Computed values

compound & space group & functional & result \\
\hline
Ag$_{2}$TeSe$_{4}$ & Pbam & r²SCAN+rVV10 & mean Bader atomic volume of silver 19.3 Å³; mean Bader atomic volume of tellurium 25.8 Å³; mean Bader atomic volume of selenium 26.9 Å³ \\
LaZn$_{5}$ & Cmmm & r2SCAN & mean Bader atomic volume of lanthanum 23.0 Å³; mean Bader atomic volume of zinc 18.2 Å³ \\